Computed values

| formula | symmetry | system | theory | remark | substitution energy [eV] |
|---|---|---|---|---|---|
| Ag3 As1 S4 | Pmn2<sub>1</sub> | point defect Zn<sub>As</sub>, 1 in 4 | r²SCAN | - | 0.9 |
| willemite-type Zn<sub>2</sub>GeO<sub>4</sub> | - | point defect Bi<sub>Ge</sub>, 1 in 6 | SevenNet-l3i5 (machine-learned potential) | - | 3.5 |
| Y3Pd2Zn | P4/mmm | Li substituting for Pd, 1 in 8 | WC | doubtful: it includes the strain energy of another functional's geometry | 1.8 |
| Ba3 Ga1 Pt3 | P-1 | point defect Sr<sub>Ba</sub> (next to 2 Ga and 6 Pt), 1 in 12 | GGA-PBEsol | - | -0.1 |
| Br6 Fr2 Sc1 Tl1 | Fm-3m | point defect Cl<sub>Br</sub>, 1 in 24 | GGA-PBEsol | - | -0.3 |
| Pt5SSe5Te4 | P3m1 | Br substituting for Se (site 2 of 5), 1 in 15 | rVV10 | - | 0.1 |
| MgAl2GeN4 | Pm | As substituting for N (next to 1 Al, 1 Ge and 2 Mg), 1 in 16 | GGA-PBEsol | - | 4.6 |
| Ca4 Ir1 O6 | R-3c | point defect Mn<sub>Ir</sub>, 1 in 4 | r²SCAN+rVV10 | - | -4.0 |
| Mo3 Ru1 | Pm-3n | point defect Ag<sub>Ru</sub>, 1 in 8 | GGA-PBEsol | - | 1.4 |
| In2 Ni8 P1 | P4/mmm | point defect As<sub>P</sub>, 1 in 4 | r²SCAN+rVV10+SOC | - | 1.2 |
| Sr3Ag11 | C2/m | Ca substituting for Sr (16-fold site), 1 in 6 | HSE | - | 0.0 |
| Pt3 S2 Se2 Te2 | P3m1 | point defect As<sub>Se</sub> (site 1 of 2), 1 in 8 | optB88-vdW | doubtful: it includes the strain energy of another functional's geometry | 0.4 |
| β-WP<sub>2</sub> | - | point defect Zn<sub>W</sub>, 1 in 12 | HSE | doubtful: it includes the strain energy of another functional's geometry | 3.1 |
| Al3 Pd2 Sc3 Si1 | P31m | point defect Au<sub>Pd</sub>, 1 in 12 | GGA-PBEsol | - | 0.3 |
| GaAl5N4P2 | P3m1 | As substituting for P (next to 4 Al), 1 in 8 | r²SCAN+D3(BJ)-ATM | - | 0.9 |
| Cd7S3Se2Te2 | Imm2 | As substituting for Te, 1 in 4 | GGA-PBEsol | doubtful | 1.3 |
| Mg2 O4 Si1 | P-3m1 | point defect Rh<sub>Mg</sub> (site 1 of 2), 1 in 12 | HSE | doubtful: it includes the strain energy of another functional's geometry | 5.5 |
| Ca1 Cd2 Cs2 Te4 | P-1 | point defect Ba<sub>Cs</sub>, 1 in 8 | LDA | doubtful: it includes the strain energy of another functional's geometry | -0.1 |
| TaCr2 | Fd-3m | Mn substituting for Cr, 1 in 16 | GGA-PBEsol | - | -0.1 |
| Au1 Ba1 Sc1 | P4/nmm | point defect Lu<sub>Sc</sub>, 1 in 8 | HSE | doubtful: it includes the strain energy of another functional's geometry | -0.1 |
| Ba1 Ge2 Pt1 Sn1 | I4mm | point defect Ag<sub>Pt</sub>, 1 in 5 | MACE-MPA-0 (machine-learned potential) | - | 1.4 |
| ordered Hg<sub>0.25</sub>Zn<sub>0.75</sub>S | P-43m | point defect Ag<sub>Hg</sub>, 1 in 4 | GGA-PBEsol | - | 0.9 |
| Al1 La3 O1 | Pm-3m | point defect N<sub>O</sub>, 1 in 8 | SevenNet-l3i5 (machine-learned potential) | - | 2.8 |
| InVO<sub>4</sub>-V | - | point defect Zr<sub>In</sub>, 1 in 4 | SOGGA11 | doubtful: it includes the strain energy of another functional's geometry | -5.1 |